First-principles data

Task: estimate the HSE06-D3(BJ)//r²SCAN+rVV10 with a ωB97M-V cluster correction result for the etch step (*O)3SiF + HCl(g) + NH3(g) → (*O)2SiClF + *OH + NH3(g) (HCl breaking the Si-O back bond, with NH3 as the proton's relay) on OH-functionalized amorphous SiO$_{2}$ at 4.1 OH/nm² (at the Si that starts bonded to F at 1.58, O at 1.60, O at 1.61 and O at 1.63 Å, whose 1.63 Å bond breaks, 1.45 nm² cell) (remark: not checked against measurements; a proton is already shared or passed in the adsorbed state; one patch of a glass that a learned potential made; one site of one small amorphous model; the reference surface relaxed to a lower form; the surface is metastable, as it has a lower form).
Answer: total adsorption energy of the two co-adsorbed reactants (negative for exothermic adsorption) -1.55 eV

Q: What does r2SCAN give for a Ga atom (bonded to 4 O; 2.83 Å from the defect) at an O vacancy (charge +2; the missing O was bonded to 2 In and 1 Ga; nearest metals In at 1.7 Å, Ga at 2.1 Å, In at 2.5 Å, Ga at 2.8 Å and Zn at 3.0 Å) in amorphous In-Ga-Zn-O (In:Ga:Zn = 2:3:1) (remark: such values missed their lab check; a learned potential made the glass; includes a lasting rearrangement of the glass)?
A: The ⁷¹Ga quadrupolar coupling constant C_Q is 6.0 MHz and the EFG asymmetry parameter η is 0.51.

Task: estimate the DD-PBE0 on r²SCAN geometries result for an additional titanium atom in the amorphous Si$_{3}$N$_{4}$ matrix (charge +3, Fermi level at mid-gap, mean over cells' lowest sites) (remark: not checked against measurements; a learned potential made the glass; the guest binds to a flaw of the glass in some cells).
Answer: dissolution energy with respect to a free Ti atom -4.00 eV

Task: estimate the ωB97X-D3(BJ) result for the transition state of the gas-phase ligand exchange PtH2(MeCp)(CH3) + BH3 → PtH3(MeCp) + BH2CH3 (singlet path).
Answer: r(Pt–C) for the bond being broken 2.11 Å, Mayer bond order of the scissile platinum–carbon bond 0.78, r(B–H) for the bond being broken 1.23 Å, Mayer bond order of the scissile boron–hydrogen bond 0.84, interatomic distance R(Pt-H) of the incipient bond 2.08 Å and Mayer bond order (MBO) of the Pt–H bond being formed 0.09